Calculated properties

r²SCAN run on V₄MoMn₅ (space group P4/mmm) finished: g(E_F) = 0.71 per eV per atom
r²SCAN run on CaLa₂Ni₈Pt (space group R-3m) finished: total spin mag. moment incl. SO coupling = 2.11 μB per formula unit
r²SCAN run on ScZrRhCu (space group F-43m) finished: Bader volume averaged over Sc sites = 10.7 Å3, Bader volume averaged over Zr sites = 14.6 Å3, Bader volume averaged over Rh sites = 25.2 Å3, Bader volume averaged over Cu sites = 18.4 Å3
r²SCAN run on Ba8Bi4Zr3O24 (space group I4/mmm) finished: E_above_hull = 0.0 meV per atom, cohesion energy = 5.42 eV atom⁻¹, density ρ = 7.09 g/cm^3, ΔE_f with SOC = -2.535 eV atom⁻¹
r²SCAN run on Y₃Pt₃Si₂ (space group Pnma) finished: g(E_F) = 0.43 per eV per atom
r²SCAN run on CaGd₄ON₄ (space group I4/m), 155Gd Mössbauer spectrum finished: δ(Gd) relative to the SmPd₃ source = 0.43 mm/s, electric quadrupole interaction parameter eQV_zz for gadolinium = 5.17 mm/s, principal EFG component V_zz at the Gd site = 11.7 ×10²¹ V/m², EFG asymmetry (Gd) = 0.36
r²SCAN run on Pt₆BBi₂ (space group C2/m) finished: N_5d(E_F) of Pt in states/(eV·Pt atom) = 0.36, N_2p(E_F) of B in states/(eV·B atom) = 0.20, N_6s(E_F) of Bi in states/(eV·Bi atom) = 0.065, N_6p(E_F) of Bi in states/(eV·Bi atom) = 0.39
r2SCAN+rVV10 shifted to the HSE06 gap run on K₂TaBr₂Cl₄ (space group C2/m) finished: calculated absorption onset energy minus bandgap = 0.22 eV, lowest photon energy with direct absorption coefficient α_dir ≥ 10 μm⁻¹ = 1.57 eV, absorption coefficient at 589 nm from direct transitions = 0.37 per μm, theoretical maximum power conversion efficiency of a 0.5 μm thick solar cell from direct absorption = 11.7 %
r2SCAN+rVV10 run on MgSb2F8 (space group C2/m) finished: density ρ = 4.36 g/cm^3
r2SCAN+rVV10 run on Cs₄Au₂BiSb (space group Amm2) finished: heat of formation = -0.58 eV atom⁻¹
r²SCAN run on LaNi₂Sn₂ (space group P2₁/m) finished: heat of formation = -0.58 eV atom⁻¹
r²SCAN run on Pd₄Pt₄Ag (space group I4/mmm) finished: heat of formation = -0.02 eV atom⁻¹
r²SCAN run on CeYS₂F₂ (space group P4mm) finished: V/N = 17.4 Å^3/atom
r2SCAN+rVV10 run on Ac₂SnAt₂ (space group R-3m) finished: mean Bader effective charge Q_B of Ac = 1.75 e, mean Bader effective charge Q_B of Sn = -2.07 e, mean Bader effective charge Q_B of At = -0.71 e
r²SCAN run on In₅Ga₄Sn (space group Cm) finished: calculated band gap including spin-orbit coupling = 0.00 eV
r²SCAN run on La17Al4Si9N33 (space group F-43m) finished: mean Bader effective charge Q_B of La = 1.94 e, mean Bader effective charge Q_B of Al = 2.47 e, mean Bader effective charge Q_B of Si = 3.13 e, mean Bader effective charge Q_B of N = -2.15 e